{"compound": "CaBa₂B₂O₆", "space_group": "C2/m, #12", "method": "DFT-PBEsol", "minimum nearest-neighbour distance [Å]": 1.386}
{"compound": "Al₅In", "space_group": "C2/m, #12", "method": "DFT-PBE", "minimum nearest-neighbour distance [Å]": 2.864}